Simulation summary

1. hexacoordinate site on the (100) face of ScF3, reaction Sc* + 3 F* + Si(CH3)3(OCH3)(g) → Sc vacancy + ScF2(OCH3)(g) + SiF(CH3)3(g) at a top Sc atom (originally bonded to 6 F), 1.62 nm² supercell: ωB97M-V//r²SCAN+rVV10 (remark: r2SCAN+rVV10 missed its lab check on which materials etch; includes a rearrangement of the surface; the vacancy's form may be peculiar to r2SCAN+rVV10) overall reaction energy per atom removed 4.56 eV
2. α-AlF3(01-12) at its sixfold site, reaction Al* + 3 F* + HNMe2(g) → Al vacancy + AlF2(NMe2)(g) + HF(g) at a top Al atom (originally bonded to 6 F), 1.92 nm² cell: RPBE//r²SCAN+rVV10 (remark: r2SCAN+rVV10 missed its lab check on which materials etch) overall reaction energy per atom removed 4.24 eV
3. ZrO2 bulk phase (P21/c), etch reaction ZrO2(s) + 4 iPrOH(g) → Zr(OiPr)4(g) + 2 H2O(g): rev-vdW-DF2//r²SCAN+rVV10 (remark: only r2SCAN+rVV10 has a lab check's verdict; the last uptake includes an O atom's return to its site) overall reaction energy per atom removed 1.33 eV
4. La2O3 bulk phase (P-3m1), etch reaction 1/2 La2O3(s) + 3 HCl(g) + PMe3(g) → LaCl3(PMe3)(g) + 1.5 H2O(g): ωB97M-V//r²SCAN+rVV10 (remark: only r2SCAN+rVV10 has a lab check's verdict) overall reaction energy per atom removed -0.58 eV